DFT results

* CH$_{2}$C on CO-precovered Rh(111) (6.0 CO/nm²), 1.01 nm² cell: rev-vdW-DF2 shortest bond from adsorbate C to surface Rh 1.97 Å, C-C bond length within the adsorbate 1.39 Å, C-H bond length within the adsorbate 1.09 Å